DFT results

PBEsol gives O$_4$TaV [P$\bar{4}$m2] a calculated band gap of 0.00 eV.

LDA predicts that HfN$_4$Ti$_3$ [Cmmm] has a calculated band gap of 0.00 eV.